Calculated properties

crystal & space group & case & method & remark & surface energy [J/m²] \\
\hline
CoAg2Cu & R3m & (11-20) face, t_film = 5.4 Å & DFT-HSE06 & doubtful: it includes the strain energy of another functional's geometry & 1.0 \\
PdAg5 & Cmmm & (100) surface, 6.1 Å film & EAM (force field) & - & 1.1 \\
USiS & P4/nmm & (100) face, t_film = 9.3 Å & SevenNet-0 (machine-learned potential) & - & 1.1 \\
MnRh3Ga2 & P-3m1 & (11-20) face, t_film = 8.5 Å & SevenNet-0 (machine-learned potential) & - & 1.6 \\
ScAl2Si & I-4m2 & (100) face, t_film = 5.8 Å & r2SCAN+D3(BJ) & - & 1.6 \\
LuCrO4 & I4_1/amd & (110) face, t_film = 9.9 Å & DFT-PBEsol & - & 0.8 \\
Ge2C & I-4m2 & (100) surface, 5.2 Å film & DFT-r2SCAN & - & 1.4 \\
ordered In0.5Ga0.25Al0.25Te & C2 & (100) face, t_film = 10.5 Å & HISS & doubtful: it includes the strain energy of another functional's geometry & 0.3 \\
Hf2NiGe2 & C2/m & (010) face, t_film = 3.9 Å & DFT-PBEsol & - & 2.1 \\
Zr2S & P-3m1 & (11-20) face, t_film = 7.0 Å & DFT-HSE06 & doubtful: it includes the strain energy of another functional's geometry & 1.8 \\
Y6GaSn2 & P-62m & (10-10) face, t_film = 14.2 Å & DFT-PBEsol & - & 1.1 \\
Au5Zn4Al & P4/mmm & (110) face, t_film = 6.7 Å & DFT-HSE06 & doubtful: it includes the strain energy of another functional's geometry & 0.8 \\
Al4AsSb3 & P3m1 & (11-20) surface, 10.6 Å film & MACE-MPA-0 (machine-learned potential) & - & 0.5 \\
BaLaAl2Ge2 & P-3m1 & (11-20) face, t_film = 6.4 Å & DFT-PBEsol & - & 1.0 \\
ordered PbSe0.75Te0.25 & P4/mmm & (110) face, t_film = 6.2 Å & DFT-HSE06 & - & 0.1 \\
NaBeP & P4/nmm & (100) face, t_film = 7.5 Å & N12-SX & doubtful: it includes the strain energy of another functional's geometry & 0.7 \\